Ti5Rh3 (space group P4/mmm, No. 123); r²SCAN; near-Fermi-level density of states (DOS, window half-width ≈ 0.2 eV): 0.695 states/eV per atom
Sr2BaIn (space group P4mm, No. 99); AM05 (remark: doubtful: it relaxed to a cell whose proportions differ from the given one's by over 8%); near-Fermi-level density of states (DOS, window half-width ≈ 0.2 eV): 0.883 states/eV per atom; average Fermi velocity: 2.918 10⁵ m/s
Si5C (space group I-4m2), at 10 GPa; GFN1-xTB (tight binding); near-Fermi-level density of states (DOS, window half-width ≈ 0.2 eV): 0.077 states/eV per atom
TiAu4 (space group I4/m, No. 87); AM05 (remark: doubtful: the average over energy may be far from the value at the Fermi level itself, and can even change the other way); near-Fermi-level density of states (DOS, window half-width ≈ 0.2 eV): 0.717 states/eV per atom